Simulation summary

formula; symmetry; theory; result
B4As3S4; P-3; G₀W₀@r2SCAN (with r2SCAN's spin-orbit coupling added); "theoretical spin-orbit-corrected G0W0 minimum direct gap 2.34 eV; theoretical direct QP gap minus fundamental QP gap (G_0W_0, SOC included) 0.45 eV"
Ni2Ir3Zn3; Cmmm; DFT-r2SCAN; V/N 13 Å^3/atom